1. BaZn3(NH2)3ClF4 (P1): DD-r2SCANH with spin-orbit coupling bandgap difference (lowest direct − fundamental, DD-r2SCANH) 0.07 eV
2. Ba7Cl2F12 (P-6): DD-r2SCANH with spin-orbit coupling bandgap difference (lowest direct − fundamental, DD-r2SCANH) 0.00 eV
3. monoclinic AuLi₅O₄ (C2/m): DD-r2SCANH with spin-orbit coupling bandgap difference (lowest direct − fundamental, DD-r2SCANH) 0.00 eV
4. CsInH4 (Pnma): DD-r2SCANH with spin-orbit coupling bandgap difference (lowest direct − fundamental, DD-r2SCANH) 0.05 eV